DFT results

Calculations on B6HfMg2 (P6/mmm, #191) with DFT-r2SCAN yield a net moment of 0.00 μB per atom.
With DFT-r2SCAN, we obtain for In4S3 (C2/m, #12) a net moment of 0.00 μB per atom.
Calculations on Sb4Te3 (P-3m1, #164) with r²SCAN+rVV10 yield a net moment of 0.00 μB per atom.
With DFT-r2SCAN, we obtain for Fe6Si6H (P21) a net moment of 0.39 μB per atom.
Calculations on KO7Si2Ta (P4bm, #100) with DFT-r2SCAN yield a net moment of 0.00 μB per atom.
With r²SCAN+rVV10, we obtain for Bi2PbS4 (R-3m, #166) a net moment of 0.00 μB per atom.
With r²SCAN+rVV10, we obtain for Br2O2Pb3 (Pnma, #62) a net moment of 0.00 μB per atom.
With DFT-r2SCAN, we obtain for Co2Pt (Immm) a net moment of 1.45 μB per atom.
With r²SCAN+rVV10, we obtain for Pd5Cd5Sb (I4mm) a net moment of 0.00 μB per atom.
With HSE06+D3, we obtain for PdS2 (R-3m) a net moment of 0.00 μB per atom.
With DFT-r2SCAN, we obtain for Ni2PtSb (I4/mmm, #139) (remark: the magnetic order is undecided) a net moment of 0.00 μB per atom.
Calculations on O4TaTi (Pmn21, #31) with DFT-r2SCAN (remark: the magnetic order is undecided) yield a net moment of 0.17 μB per atom.